Calculated properties

1. W(110) with a (2×1) overlayer of 0.5 ML O in threefold hollow sites, reaction MoOCl4 → MoOCl3* + Cl*, 1.13 nm² of surface per supercell: r2SCAN+rVV10 (remark: not checked against measurements; a structure isn't fully relaxed) ΔE<sub>rxn</sub> (separated reactants → adsorbed products) -4.04 eV
2. TiN(111) with a full monolayer of O at the next-layer N lattice sites and 1/3 ML H bonded to O, reaction Ru(cymene)(chd) → C16H21Ru* + H* (by C-H scission; Ru(cymene)(chd) = (1,3-cyclohexadiene)(p-cymene)ruthenium), 0.93 nm² of surface per supercell: optB88-vdW//r2SCAN+rVV10 (remark: not checked against measurements) ΔE<sub>rxn</sub> (separated reactants → adsorbed products) 0.46 eV
3. amorphous HfO<sub>2</sub> surface bearing 6.7 OH groups per nm², reaction O-H* + Hf(NMe2)4 → O-Hf(NMe2)3* + HNMe2 (Hf(NMe2)4 = tetrakis(dimethylamido)hafnium) at a full inhibitor layer of 1,2-ethanedithiol (bound by ethanedithiol + OH* → C2H5S2* + H2O; 3.3 per nm²), less one molecule per cell,, 1.19 nm² of surface per supercell: r2SCAN+rVV10 (remark: not checked against measurements; one patch of a glass that a learned potential made) ΔE<sub>rxn</sub> (separated reactants → adsorbed products) -1.58 eV, reaction energy between isolated reactants and isolated products -1.46 eV
4. clean Ru(0001) surface, reaction [C4H7O]* + MoO2Cl2 → Cl* + [C4H7O]MoO2Cl* at a full inhibitor layer of butanal (bound by butanal → C4H7O* + ½ H2; 3.8 per nm²), 1.57 nm² of surface per supercell: r2SCAN+rVV10 (remark: not checked against measurements) ΔE<sub>rxn</sub> (separated reactants → adsorbed products) -1.93 eV
5. bare Mo(110), reaction MoO2Cl2 → MoO2Cl* + Cl* at a full inhibitor layer of hexanethiol (bound by HexSH → C6H13S* + ½ H2; 5.9 per nm²), less one molecule per cell,, 1.54 nm² cell: optB88-vdW//r2SCAN+rVV10 (remark: not checked against measurements; the inhibitors move aside, over an unknown barrier; the reference layer relaxed to a lower form) ΔE<sub>rxn</sub> (separated reactants → adsorbed products) -2.91 eV
6. amorphous SiO<sub>2</sub> surface bearing 4.1 OH groups per nm², reaction O-[C3H9Si]* + Ni(dmap)2 → O-Ni(dmap)* + [C3H9Si]dmap (Ni(dmap)2 = bis(1-dimethylamino-2-propoxo)nickel) at a full inhibitor layer of (dimethylamino)trimethylsilane (bound by SiMe3(NMe2) + H* → SiC3H9* + C2H7N; 2.8 per nm²), less one molecule per cell,, 1.45 nm² of surface per supercell: ωB97M-V//r2SCAN+rVV10 (remark: not checked against measurements; its electronic state is in doubt; one patch of a glass that a learned potential made; the slab has a lower form) ΔE<sub>rxn</sub> (separated reactants → adsorbed products) 0.87 eV
7. amorphous MoO3 with 4.1 OH per nm² (a model of molybdenum's native oxide), carrying the product of Mo(MeCp)(CO)2(NO) → Mo(MeCp)(CO)(NO)* + CO, reaction Mo(MeCp)(CO)(NO)* + H2 → MoH(CO)(NO)* + MeCpH, 1.46 nm² of surface per supercell: r2SCAN+rVV10 (remark: not checked against measurements; one patch of a glass that a learned potential made; the precursor's own reaction is doubtful) ΔE<sub>rxn</sub> (separated reactants → adsorbed products) 0.48 eV
8. clean Cu(111) surface, reaction Ru(dmpd)2 → C14H21Ru* + H* (by C-H scission; Ru(dmpd)2 = bis(2,4-dimethylpentadienyl)ruthenium) at a full inhibitor layer of butanethiol (bound by BuSH → C4H9S* + ½ H2; 6.1 per nm²), less one molecule per cell,, 1.48 nm² of surface per supercell: r2SCAN+rVV10 (remark: not checked against measurements; a product has no bond to the surface, and might desorb; a surface atom is drawn up, over an unknown barrier) ΔE<sub>rxn</sub> (separated reactants → adsorbed products) 1.75 eV
9. Si(100)-(2×1), with one NH2 and one H on each dimer, and every NH2 on the same side of the row, reaction [C4H9S]* + Ru(tmm)(CO)3 → [C4H9S]Ru(tmm)(CO)2* + CO (Ru(tmm)(CO)3 = tricarbonyl(trimethylenemethane)ruthenium) at a full inhibitor layer of butanethiol (bound by BuSH + NH2* → C4H9S* + NH3; 3.4 per nm²), 1.18 nm² cell: HSE06-D3(BJ)//r2SCAN+rVV10 (remark: not checked against measurements) ΔE<sub>rxn</sub> (separated reactants → adsorbed products) 0.76 eV, reaction energy between isolated reactants and isolated products 0.77 eV
10. fully H-covered 4H-SiC(0001) with one adatom on each top Si site, reaction Si-H* + Hf(MeCp)2Me(OMe) → Si-Hf(MeCp)2(OMe)* + CH4 (Hf(MeCp)2Me(OMe) = methoxo(methyl)bis(methylcyclopentadienyl)hafnium), 0.98 nm² of surface per supercell: HSE06-D3(BJ)//r2SCAN+rVV10 (remark: not checked against measurements; on the hexagonally stacked one of this polytype's two terraces) ΔE<sub>rxn</sub> (separated reactants → adsorbed products) -0.28 eV, reaction energy between isolated reactants and isolated products -0.07 eV, ΔE<sub>des</sub> (gaseous product) 0.21 eV